Calculated properties

* thermal ALD of Ir on Ir(211) from Ir(acetylacetonate)(CO)₂, followed by O₃, doses: 10 Pa for 2 s then 100 Pa for 10 s, with 5 s purges, acac: acetylacetonate: a mean-field microkinetic model on RPBE//rev-vdW-DF2 (worse than guessing on published processes) (remark: this model missed its lab check; every site acts as a step edge in the model; the precursor already loosens a ligand as it lands; the model has no sink for the precursor's carbon, so any that stays limits growth; crowding rests on a rough rule; etching; that may be false, as this functional puts deposition too far uphill; etching may be this functional's error) net GPC (Ir, 300 °C) -5.3e+06 atoms/nm², net GPC (Ir, 400 °C) -4.9e+06 atoms/nm²